DFT results

HSE06@PBE predicts that a 2D form of ordered In0.25Ga0.75Se in Cm (2-layer) has a calculated minimum direct energy gap of 2.009 eV.
PBEsol predicts that CsO2Sb in C2/c has a minimum atomic pair distance r_min of 1.987 Å.
WC gives the w-boron nitride (10-10) surface in P63mc (4.4 Å thick layer) a valence band maximum below the vacuum level of 5.79 eV.
r²SCAN predicts that the (010) surface of GaAl4As5 in Cm (4.0 Å film) has an avg. NN distance rNN of 2.384 Å, a slab thickness between the outermost nuclei of 2.471 Å and a minimum atomic pair distance r_min of 2.381 Å.
PBEsol gives a neutral W-on-Ta antisite in TaWMoP3 in Amm2 (30-atom cell, from the pure elements) a formation energy of 1.04 eV.
PBE predicts that the Al4C2Si (11-20) surface in R-3m (7.1 Å thick layer) has an avg. NN distance rNN of 2.038 Å, a slab thickness between the outermost nuclei of 6.376 Å and a minimum atomic pair distance r_min of 1.927 Å.
PBEsol gives hexagonal Na3Bi in P63/mmc an a of 5.407 Å, a cell parameter along the c axis of 9.622 Å, a theoretical density of 3.789 g cm⁻³, an avg. NN distance rNN of 3.161 Å and a minimum atomic pair distance r_min of 3.122 Å. In the lab, it shows a = 5.448, c = 9.655 Å (Na3As type) and a density of 3.7 g/cm³ (X-ray density).
r2SCAN+D3(BJ)-ATM predicts that the (11-20) surface of Ga2PSb in R3m (6.2 Å film) has a calculated minimum direct energy gap of 0.501 eV.